First-principles data

According to HSE06, interstitial C near the interface of nitrided SiO2 on the polar faces of 4H-SiC (0.4 Å into the 4H-SiC from interface 1, the Si face, (0001), of 4H-SiC against nitrided SiO2, bonded to 4 Si at charge +2, bonded to 4 Si at charge -2) (remark: one site in one model; the defect moves or rebonds away from this site) has a total spin magnetization in charge state -1 of 1 μB, a shortest bond length of the C atom, to Si, charge state -1 of 1.859 Å, a Q(C) from IAO analysis, charge state -1 of -1.06 e and a max. Hirshfeld spin per atom (C, q = -1) of 0.46 μB.